With DFT-r2SCAN, we obtain for LiAgNaTaTe4 in P222 a volume of 40.2 Å³/atom.

With DFT-r2SCAN, we obtain for Cs3MoO3H3 in R3 (-1% uniaxial strain along [1-100]) a theoretical E$_{gap}$ of 3.29 eV.

Calculations on Ni$_5$Au$_2$Rh$_4$ in P-1, triclinic (in the unit cell of Co$_2$Rh$_4$Ni$_5$) with DFT-PBEsol yield an electronic density of states near the Fermi level (within about 0.4 eV) of 1.552 states/eV per atom, a spin polarization around the Fermi energy of -3.28 % and a largest on-site spin moment of 0.103 μ_B.

Calculations on Ga2STe2 in Imm2 with DFT (LDA) yield a direction-averaged hole mass m$_h$ (harmonic mean) of 0.384 mₑ.

With BEEF-vdW, we obtain for V2MnSn5Si in C2 (+3.6% biaxial strain in the (001) plane) an electronic density of states near the Fermi level (within about 0.2 eV) of 0.808 states/eV per atom, a spin polarization around the Fermi energy of 27.00 % and a largest on-site spin moment of 3.220 μ_B.

Calculations on TiCoCl$_6$ in R-3, rhombohedral (in the unit cell of MnTiCl$_6$) with DFT (LDA) yield a largest on-site spin moment of 2.435 μ_B.

With DFT-PBEsol, we obtain for MnHgSeTe in P-4m2, tetragonal (remark: not the ground state) a volume of 29.2 Å³/atom.

Calculations on C2H8ClNOGe in P-1 (at 3 GPa) with DD-RSH-CAM yield a theoretical E$_{gap}$ of 7.53 eV.

With DFT-PBEsol, we obtain for MgHgCd$_2$Te$_4$ in Cm, monoclinic an effective mass of electrons of 0.05 mₑ.

Calculations on PbCdTl$_2$S$_4$ in P4/nbm, tetragonal with DFT-HSE06 yield a theoretical E$_{gap}$ of 0.72 eV.

Calculations on PbS in P6$_3$mc, hexagonal (-2% equibiaxial strain in (0001)) with r²SCAN+rVV10 yield a strain perpendicular to the (0001) plane of 3.404 %.

With PET-MAD-S 1.6 (machine-learned potential), we obtain for CV$_2$ in P-3m1, trigonal ([0001] axis strained by +2.4%, remaining dimensions unchanged) a strain energy per atom of 8.790 meV/atom and an axial stress under uniaxial loading (tensile positive) of 10.45 GPa.

With DFT-r2SCAN, we obtain for Mn2Fe5Pt in Imm2 (remark: not the ground state) a magnetic moment of 2.76 μ_B/atom.

With PBEsol+DMFT, we obtain for AuRuMn$_2$Sb$_2$ in P-4m2, tetragonal (+3% [110] uniaxial strain) a largest local d moment surviving at long times in the paramagnet of 3.780 μ_B and a largest unscreened (instantaneous) d-shell local moment of 3.894 μ_B.

Calculations on Ni$_6$MnZr in P4/mmm, tetragonal with DFT-r2SCAN yield an elastic stiffness c13 of 139.0 GPa, an elastic stiffness c33 of 264.7 GPa, an elastic stiffness c44 of 115.3 GPa, a largest on-site spin moment of 3.788 μ_B, an isotropic Poisson ratio (VRH) of 0.290 and a longitudinal wave velocity of the polycrystalline aggregate of 5.884 km/s.

Calculations on GaAlSSe$_2$ in Cm, monoclinic (Cm-ordered, unlike-pair fraction 57%) with DFT-HSE06 yield a ΔH$_f$ of -0.88 eV per atom.